formula  space group  system  theory  remark  result
Pd5Ge  C2/m  (110) surface, 4.4 Å film  PET-MAD-S 1.6 (machine-learned potential)  -  surface energy 1.41 J/m2
Ga3Al2NP4(010) slab  Cm  7.5 Å film  HSE06  -  theoretical smallest direct gap 2.377 eV
AgIrAu10  P-1  -  LDA  doubtful: it includes the strain energy of another functional's geometry  formation energy 0.10 eV/atom
Sn3Pt2S8Se2  P3m1  neutral S vacancy (site 3 of 8), 60-atom cell, from the pure elements  HSE06+D3(BJ)  doubtful: it includes the strain energy of another functional's geometry  formation energy 2.32 eV